Calculations on As [R-3m, no. 166] with r²SCAN+rVV10 yield a formation energy from the elements of 0.01 eV atom⁻¹. Measurements on As (yellow) find a formation enthalpy of 14.6 kJ/mol, or 0.151 eV/atom (relative to gray arsenic).
Calculations on PdNbO4 [Imm2, no. 44] with r2SCAN yield a formation energy from the elements of -1.72 eV atom⁻¹.
With r²SCAN+rVV10, we obtain for YRhGaSb3 [P3m1, no. 156] a formation energy from the elements of -0.68 eV atom⁻¹.
Calculations on Cs2KNbSe4 [P212121, no. 19] with HSEsol yield a formation energy from the elements of -1.28 eV atom⁻¹.
With r2SCAN, we obtain for HfZrCo4Si2 [P21/m] (no spin) a formation energy from the elements of -0.52 eV atom⁻¹.
With r²SCAN+rVV10, we obtain for ZrSnS4 [Pmn21, no. 31] a formation energy from the elements of -1.10 eV atom⁻¹.
With r²SCAN+rVV10, we obtain for BiGeNbSe6 [P1, no. 1] a formation energy from the elements of -0.52 eV atom⁻¹.
With r²SCAN+rVV10, we obtain for ZnTiSb2O6 [I-42d] a formation energy from the elements of -2.00 eV atom⁻¹.
Calculations on BiMo2O7 [Cmcm, no. 63] with r²SCAN+rVV10 yield a formation energy from the elements of -1.95 eV atom⁻¹.
With r²SCAN+rVV10, we obtain for KAlSiAs2 [P63mc] a formation energy from the elements of -0.46 eV atom⁻¹.
With r²SCAN+U, we obtain for Ni3Sc2O6 [C2/m, no. 12] a formation energy from the elements of -2.39 eV atom⁻¹.
Calculations on Ba8Y4CuW3O24 [I4/mmm, no. 139] with r²SCAN+U yield a formation energy from the elements of -3.08 eV atom⁻¹.
Calculations on Ga2SbP [I-42d, no. 122] with r2SCAN yield a formation energy from the elements of -0.34 eV atom⁻¹.
With r²SCAN+rVV10, we obtain for Bi2TeS2 [Pnma] a formation energy from the elements of -0.35 eV atom⁻¹.
Calculations on Mo4C [Pmn21, no. 31] with r2SCAN yield a formation energy from the elements of 0.01 eV atom⁻¹.
Calculations on chalcopyrite MgSnP2 with r2SCAN yield a formation energy from the elements of -0.41 eV atom⁻¹.
With r²SCAN+rVV10, we obtain for Mg3SiPN5 [P63mc, no. 186] a formation energy from the elements of -1.00 eV atom⁻¹.
Calculations on CaCo3Cu5 [Imm2, no. 44] with r2SCAN yield a formation energy from the elements of 0.04 eV atom⁻¹.
Calculations on Ni4PtCu [Amm2, no. 38] with r2SCAN yield a formation energy from the elements of -0.03 eV atom⁻¹.
With r2SCAN, we obtain for Li3NbO3 [C2/m, no. 12] a formation energy from the elements of -2.18 eV atom⁻¹.
With r²SCAN+U, we obtain for BaPbCr2O5 [P-1, no. 2] a formation energy from the elements of -2.30 eV atom⁻¹.
With PBEsol, we obtain for Y2CrCo3 [R-3m, no. 166] a formation energy from the elements of -0.10 eV atom⁻¹.
With r2SCAN, we obtain for VCrGe2 [Amm2, no. 38] a formation energy from the elements of -0.09 eV atom⁻¹.
Calculations on Cu2PtRuO5 [Cmmm, no. 65] with r2SCAN yield a formation energy from the elements of -0.77 eV atom⁻¹.
Calculations on TaReB [Cmcm, no. 63] with r2SCAN yield a formation energy from the elements of -0.56 eV atom⁻¹.
With r²SCAN+rVV10, we obtain for Pb2Sb [P-3m1] (no spin) a formation energy from the elements of 0.05 eV atom⁻¹.
With r2SCAN, we obtain for CaAlSn5 [P4/mmm, no. 123] a formation energy from the elements of -0.05 eV atom⁻¹.
With r2SCAN, we obtain for SrTiO [P-1] (no spin) a formation energy from the elements of -1.93 eV atom⁻¹.
With r2SCAN, we obtain for Sr3Y2Sb4 [P-3m1, no. 164] a formation energy from the elements of -1.11 eV atom⁻¹.
Calculations on FePd6 [C2/m, no. 12] with r2SCAN yield a formation energy from the elements of -0.11 eV atom⁻¹.
With r2SCAN, we obtain for MnP [F-43m, no. 216] a formation energy from the elements of -0.21 eV atom⁻¹. Measurements on MnP (Pnma) find a formation enthalpy of -27 kcal/mol (298 K).
Calculations on TeO2 [P21/c, no. 14] with r²SCAN+D4 yield a formation energy from the elements of -0.74 eV atom⁻¹. When TeO2 (P41212) is measured, the formation enthalpy is -77.3 kcal/mol (298 K).